{"compound": "Ga2RuO5", "space_group": "P2/m, no. 10", "method": "r2SCAN", "maximum magnetic moment on an individual atom [μ_B]": 1.14, "magnetization [T]": 0.00}
{"compound": "KFeSiO4", "space_group": "Cc", "method": "r2SCAN+U", "maximum magnetic moment on an individual atom [μ_B]": 3.81, "magnetization [T]": 0.00, "E(lowest non-FM order) − E(FM) [meV per magnetic atom]": -8}
{"compound": "CoRhSi", "space_group": "Pnma, no. 62", "method": "r2SCAN", "maximum magnetic moment on an individual atom [μ_B]": 1.15, "magnetization [T]": 0.45, "absolute spin polarisation at the Fermi level [%]": 62, "E(lowest non-FM order) − E(FM) [meV per magnetic atom]": 16}
{"compound": "V4CrRh", "space_group": "Cmmm, no. 65", "method": "r2SCAN", "remark": "the magnetic order is undecided", "maximum magnetic moment on an individual atom [μ_B]": 0.88, "magnetization [T]": 0.00, "absolute spin polarisation at the Fermi level [%]": 0.00, "E(lowest non-FM order) − E(FM) [meV per magnetic atom]": -1.4}
{"compound": "Cu3ZrO4", "space_group": "P-1, no. 2", "method": "r2SCAN", "maximum magnetic moment on an individual atom [μ_B]": 0.36, "magnetization [T]": 0.00, "E(lowest non-FM order) − E(FM) [meV per magnetic atom]": -14}
{"compound": "FeCoRhSbAs4", "space_group": "P21/c", "method": "r2SCAN+rVV10", "remark": "the magnetic order is undecided", "maximum magnetic moment on an individual atom [μ_B]": 2.83, "magnetization [T]": 0.25, "absolute spin polarisation at the Fermi level [%]": 23, "E(lowest non-FM order) − E(FM) [meV per magnetic atom]": 0.0}
{"compound": "La2ZnNiS5", "space_group": "Pnma, no. 62", "method": "r2SCAN+rVV10", "maximum magnetic moment on an individual atom [μ_B]": 1.20, "magnetization [T]": 0.00, "E(lowest non-FM order) − E(FM) [meV per magnetic atom]": -196}
{"compound": "ZrMnFe", "space_group": "Cmcm", "method": "r2SCAN", "maximum magnetic moment on an individual atom [μ_B]": 2.85, "magnetization [T]": 0.00, "absolute spin polarisation at the Fermi level [%]": 0.00, "E(lowest non-FM order) − E(FM) [meV per magnetic atom]": -8}